Computed values

crystal; case; functional; remark; result
bare platinum(111); "reaction [C4H9S]* + MoCl5 → Cl* + [C4H9S]MoCl4 at a full inhibitor layer of butanethiol (bound by BuSH → C4H9S* + ½ H2; 5.4 per nm²), 10 Pa gas pressure, 1.67 nm² cell"; transition-state theory on rev-vdW-DF2//r2SCAN+rVV10; "not checked against measurements; each molecule is taken to wait as the bound ion; its electronic state is in doubt; the separated products may be too high; with estimated vibrations"; "Arrhenius activation energy of desorption of the gaseous product (400 °C) 1.09 eV; log10 of the rate constant of desorption of the gaseous product in s⁻¹ (400 °C) 11.8"
4H-SiC(0001), with one H on each top Si atom; reaction Si-H* + Ru(tmm)(CO)3 → Si-Ru(CO)3(tmm·H)* (Ru(tmm)(CO)3 = tricarbonyl(trimethylenemethane)ruthenium), 0.98 nm² cell; ωB97M-V//r2SCAN+rVV10; "not checked against measurements; on the hexagonally stacked one of this polytype's two terraces"; reaction energy (from the separated reactants to the adsorbed products) -0.24 eV